r2SCAN+rVV10 gives the cubic GaSb(100)/tetragonal ZnAl2Te4(100) interface an ideal work of separation of 1.05 J/m², a shortest interatomic distance across the interface of 2.55 Å and an interface dipole potential of -0.63 eV.
r2SCAN+rVV10 with HSE06 band edges gives cubic CdS(110) with a cubic NdSb(100) overlayer (remark: this method failed a lab check: a barrier's change between two metals on one substrate; 4f levels left out) a Φ_Bn of 0.09 eV and a Φ_Bp of 2.02 eV.
r2SCAN gives Sn in place of Ga at the interface of Pt(311) on GaN(10-10) (0.67×10¹⁴ per cm²) (remark: an idealized interface; this method failed its lab check on Si and Ge) a ΔΦ_Bn (doped − undoped) of -0.08 eV.
r2SCAN+rVV10 predicts that the rhombohedral PtCoO2(0001)/orthorhombic Zr2Se(010) interface has an ideal work of separation of 5.73 J/m², a shortest interatomic distance across the interface of 2.40 Å and a contact potential of 1.71 eV.
r2SCAN+rVV10 with HSE06 band edges predicts that rhombohedral TeO3(11-20)/cubic InP(110) has a barrier height for holes going from TeO3 to InP of -2.52 eV and a barrier height for electrons going from InP to TeO3 of -0.75 eV.
r2SCAN+rVV10 with HSE06 band edges predicts that a vertical WTeSe/WTe2 heterostructure of monolayers (remark: this method failed a lab check: barrier for holes) has a barrier height for holes going from WTe2 to WTeSe of 0.628 eV.
r2SCAN+rVV10 predicts that Pnnm RuSb2(110) on F-43m GaP(110) has an ideal work of separation of 0.79 J/m², a shortest interatomic distance across the interface of 2.52 Å and an interface dipole potential of -0.38 eV.
r2SCAN+rVV10 predicts that the Al(110)/single-layer WSi2N4 contact has an unrelaxed work of separation W_sep of 0.277 J/m², a monolayer–substrate separation of 3.47 Å, a WF of the contact of 4.046 eV and a vacuum level with the sheet relative to that without it of -0.355 eV.
r2SCAN predicts that the interface between amorphous GaN0.27O1.09 and GaN (remark: a learned potential made the glass) has a ρ (insulator) of 5.069 g/cm³ and an optical permittivity of the dielectric of 3.848.
r2SCAN with hybrid band edges predicts that amorphous Ta0.9Al0.1O2.06N0.23 on 4H-SiC (remark: a learned potential made the glass) has a valence band offset (VBO, barrier for holes from 4H-SiC into Ta0.9Al0.1O2.06N0.23) of 1.77 eV.
r2SCAN with HSE06 band edges gives an InP3 contact on c-BN(001) (remark: this method failed its lab check) a Φ_Bn of 3.21 eV and a Φ_Bp of 2.57 eV.
HSE06 with spin–orbit coupling gives the interface of AlSb0.625As0.375 with Ga0.5In0.5As on a (110) InP substrate a barrier height for electrons going from AlSb0.625As0.375 to Ga0.5In0.5As of -0.760 eV, a barrier height for holes going from AlSb0.625As0.375 to Ga0.5In0.5As of 0.123 eV, a calculated bandgap of AlSb0.625As0.375 of 1.280 eV and a calculated bandgap of Ga0.5In0.5As of 0.644 eV.